First-principles data

When As4Se3SCl4 (Cm) is calculated with rSCAN, the electron effective mass is 0.51 m_e.

When FeMn₃Ni₂ (P4/mmm) (-3% biaxial strain in the (110) plane) is calculated with PBEsol+SOC, the calculated bandgap energy is 0.00 eV.